DFT results

formula & symmetry & system & method & result \\
\hline
alpha-Si₃N₄ & P31c & interstitial Cr atom (Crᵢ) & DD-RSH-CAM & shortest Cr–N bond length, q = +2 2.14 angstrom; shortest Cr–N bond length, q = +1 2.28 angstrom; shortest Cr–N bond length, q = -3 2.27 angstrom \\
h-BN & - & interstitial Cr atom (Crᵢ) & hybrid DFT (HSE06) & shortest Cr–N bond length, q = +2 2.20 angstrom; shortest Cr–N bond length, q = +1 2.18 angstrom; shortest Cr–N bond length, q = 0 2.20 angstrom; shortest Cr–B bond length, q = -1 2.15 angstrom \\